{"formula": "amorphous oxide with a metal composition of In:Ga:Zn = 1:4:1", "case": "Ga atom (bonded to 4 O; 2.84 Å from the defect) at interstitial H (charge -1; as a hydroxyl; nearest metals Ga at 2.4 Å, Ga at 2.6 Å, Zn at 2.7 Å, Ga at 2.8 Å and In at 3.0 Å)", "xc": "HSE06 on r2SCAN geometries", "remark": "such values missed their lab check; a learned potential made the glass; it may ionize in a larger cell; metals trap two of the electrons, and in HSE06 such forms are almost never as stable as charge +1", "⁷¹Ga quadrupolar coupling constant C_Q [MHz]": -7.6}
{"formula": "amorphous InGaO_x (In/Ga = 2/1)", "case": "Ga atom (neighbours O at 1.80, 1.86, 1.88 and 1.89 Å; nearest metal In at 2.98 Å; 2.52 Å from the defect) at an O vacancy (charge +2; the missing O was bonded to 3 Ga; nearest metals Ga at 2.2 Å, Ga at 2.5 Å, Ga at 2.6 Å, Ga at 2.8 Å and Ga at 3.1 Å)", "xc": "LAK on r2SCAN geometries", "remark": "such values missed their lab check; a learned potential made the glass; the structure isn't a minimum in HSE06", "⁷¹Ga quadrupolar coupling constant C_Q [MHz]": 22.9, "quadrupolar asymmetry parameter η_Q": 0.65}